{"formula": "perovskite BaTiO₃ with Ba partly replaced by 1 Bi and 1 K in 8 formula units", "case": "lowest arrangement found, stress-free, space group Cm", "xc": "r2SCAN+rVV10", "remark": "not checked against measurements; functionals give different space groups", "effective number of neighbours coordinating potassium": 12.0, "maximum potassium offset with respect to its site in the ideal structure [Å]": 0.09, "avg. bond distance for Bi [Å]": 2.370, "shortest nearest-neighbour bond length at Bi sites [Å]": 2.303, "effective number of neighbours coordinating bismuth": 5.3, "maximum bismuth offset with respect to its site in the ideal structure [Å]": 0.65}